Simulation summary

ZrTaRh2 (#123) | rev-vdW-DF2 (remark: without LO-TO splitting) | highest optical phonon frequency at Γ 187 cm-1
Tl2VF6 (#225), uniaxial strain ε = -0.8% along [111] | MACE-MPA-0 (machine-learned potential) (remark: without LO-TO splitting) | highest optical phonon frequency at Γ 578 cm-1
Be2Sn2PAs3 (#5), (001) biaxial strain, ε = +3% | hybrid DFT (HSE06) (remark: without LO-TO splitting) | highest optical phonon frequency at Γ 505 cm-1
Ca2SeH2 (I4/mmm) | DFT (PBEsol) (remark: without LO-TO splitting) | highest optical phonon frequency at Γ 1011 cm-1